Computed values

Within transition-state theory on ωB97M-V//r2SCAN+rVV10, H2O adsorbed on a full inhibitor layer of trimethoxy(phenyl)silane (bound by SiPh(OMe)3 + H* → SiC8H11O2* + CH4O; 2.5 per nm²) on amorphous HfO₂ with 6.7 OH/nm² (1.19 nm² cell, gas at 10 Pa) (remark: r2SCAN+rVV10 missed its lab check on layers' densities and losses; one patch of a glass that a learned potential made) is found to have a log10 of the equilibrium fractional coverage of the molecular (non-dissociated) precursor state at 250 °C, ignoring its reactions of -5.0.